Calculated properties

Task: estimate the r2SCAN result for monoclinic Ni4GeB (space group C2/c) (remark: elastically unstable).
Answer: elastic constant (C44) 59.8 GPa, elastic constant (C55) 80.6 GPa, elastic constant (C66) 9.2 GPa, elastic constant (C15) 16.7 GPa, elastic constant (C25) 4.4 GPa and elastic constant (C35) -2.2 GPa

Q: What does r2SCAN+U+rVV10 give for monoclinic Cs6Fe2O5 (space group Cm)?
A: The elastic constant (C44) is 9.2 GPa, the elastic constant (C55) is 9.4 GPa, the elastic constant (C66) is 13.9 GPa, the elastic constant (C15) is 11.0 GPa, the elastic constant (C25) is -1.5 GPa and the elastic constant (C35) is 2.3 GPa.